A 2D slab of SnSSe in #156 (4-layer stack) was studied in DFT (LDA), where its cleavage energy equals 0.2 J m-2.
MoW2Si6 (001) in #21 (slab thickness = 19.8 Å) was studied in DFT-PBEsol, where its workfunction equals 4.3 eV.
Within DFT-PBE, the (11-20) surface of Al3As2Sb in P3m1 (6.2 Å film) is found to have a conduction band minimum below the vacuum level of 4.8 eV.
The (001) surface of CrTe in Fm-3m (11.4 Å film) was studied in BLYP, where its total magnetic moment per atom equals 2.0 μ_B/atom.
Within PBE+D3(BJ), a sheet of InGaSe2 in R3m (1 layer) is found to have a mean NN distance of 2.572 Å, an out-of-plane distance between the outermost atoms of 5.129 Å and an a-axis lattice constant of 3.889 Å.
A neutral Cd-on-Pb antisite defect (site 2 of 2) in CdPbSe2 in #156 (32-atom simulation cell) was studied in rev-vdW-DF2, where its average nearest-neighbor outward relaxation at the defect site equals 0.119 Å and its maximum host-atom displacement equals 0.362 Å.
Sn3SSe2 (10-10) in #164 (slab thickness = 14.4 Å) was studied in DFT-HSE06 (remark: doubtful: the step to a band edge, which was taken from another method's bands, may not hold here), where its ionization energy equals 4.6 eV.
Within DFT-PBEsol, α-SrSi2 (001) (slab thickness = 4.9 Å) is found to have a workfunction of 3.4 eV.
wurtzite AlP (11-20) in #186 (slab thickness = 3.9 Å) was studied in DFT-PBEsol, where its conduction band minimum below the vacuum level equals 3.9 eV.
MgCd2S3 in Pmn21 was studied in DFT-r2SCAN, where its ΔEf equals -1.1 eV/atom.
In at the Sn position (site 3 of 4) in ordered SnS0.75Se1.25 in #1 (1 out of 8) was studied in PET-MAD-S 1.6+D3(BJ) (machine-learned potential), where its substitutional energy equals 0.2 eV.
Within rSCAN, a 2D slab of WSSe in #160 (1 ML) (remark: doubtful) is found to have a conduction band minimum below the vacuum level of 4.1 eV.
A 2D slab of CdCl2-type CoCl2 (1 ML) was studied in LAK, where its total magnetic moment per atom equals 1.0 μ_B/atom.
MoTiN in #15 was studied in DFT-PBE, where its near-Fermi-level density of states (DOS, window half-width ≈ 0.4 eV) equals 0.577 states/eV per atom.
CdZnNi4O8 in #82 was studied in DFT-PBEsol, where its theoretical density equals 6.262 g/cc, its mean NN distance equals 1.896 Å, its a-axis lattice constant equals 5.937 Å, its c lattice constant equals 8.132 Å, its average bond length from Zn to its 4 closest atoms equals 1.997 Å and its average bond length from Cd to its 4 closest atoms equals 2.097 Å.
Within PBE+D3(BJ), O at the P position in Ca2P in #166 (doped with 14.3% oxygen and biaxially strained by -1% in the (0001) plane) is found to have a near-Fermi-level density of states (DOS, window half-width ≈ 0.4 eV) of 0.509 states/eV per atom.
Within DFT (LDA), a sheet of SiAs is found to have an ionization energy of 5.5 eV.
Ga3In2Y3N8 in #8 was studied in PET-OMAD-S (machine-learned potential), where its ΔEf equals -0.7 eV/atom.
Within HSE06@PBE, ordered Sn0.5Si0.5C (11-20) in #160 (slab thickness = 5.0 Å) is found to have a calculated VBM–CBM gap of 0.8 eV.
Within SCAN, AlIn2Sb3 (11-20) in #156 (slab thickness = 9.1 Å) is found to have an ionization energy of 4.8 eV.
Within DFT-PBEsol, TaTiO4 (100) in #119 (slab thickness = 7.9 Å) (remark: doubtful: it includes the strain energy of another functional's geometry) is found to have a specific surface energy of 0.8 J m-2.
Within DFT-r2SCAN, Ni in Fm-3m is found to have a total DOS at the Fermi energy of 1.183 states/eV per atom, a mean Fermi speed of 3.720 10⁵ m/s, a spin polarization near the Fermi level of -76.61 % and a highest spin magnetic moment among all atomic sites of 0.783 μB. Experiment gives Ni (Fm-3m) an ordered moment of 0.6 μB (fcc, for Ni, 0 K, neutron diffraction).
Within DFT-PBEsol, TiB (001) in #62 (slab thickness = 6.8 Å) is found to have a workfunction of 3.7 eV.
Within mBJ, Zn at the Sc position (site 1 of 2) in SnCaSc2O6 in #146 (1 out of 8) is found to have a calculated largest eigenvalue gap in the neighborhood of the Fermi level of 4.354 eV and a calculated energy gap between occupied and unoccupied states of 0.000 eV.
Within DFT-PBE, ordered In0.5Al0.5Sb (11-20) in #160 (slab thickness = 11.2 Å) (remark: doubtful: it includes the strain energy of another functional's geometry) is found to have a specific surface energy of 0.5 J m-2.
Pb at the In position (site 1 of 2) in GaAlIn2S6 in #146 (1 out of 6) was studied in SCAN (remark: doubtful), where its total spin magnetic moment of the cell equals 0.250 μB and its highest spin magnetic moment among all atomic sites equals 0.041 μB.
Within DFT-PBE, ordered W0.5Mo0.5Si2 (100) in #12 (slab thickness = 11.7 Å) (remark: doubtful: it includes the strain energy of another functional's geometry) is found to have a specific surface energy of 2.4 J m-2.
matlockite-type BaFI (100) (slab thickness = 11.5 Å) was studied in DFT-PBEsol, where its calculated VBM–CBM gap equals 3.7 eV.
Sn2Cr (0001) in #180 (slab thickness = 12.4 Å) was studied in DFT-PBEsol, where its specific surface energy equals 0.6 J m-2.
Within PBE+D4, LiNa2N3O6 (010) in #44 (slab thickness = 15.4 Å) is found to have an ionization energy of 5.0 eV.
ordered In0.5Ga0.5 (110) in #221 (slab thickness = 15.0 Å) was studied in DFT-r2SCAN (remark: doubtful), where its near-Fermi-level density of states (DOS, window half-width ≈ 0.2 eV) equals 0.387 states/eV per atom.
Within DFT-r2SCAN, ordered W0.75Mo0.25O3 in #99 (remark: doubtful: it includes the strain energy of another functional's geometry) is found to have a ΔEf of -2.2 eV/atom.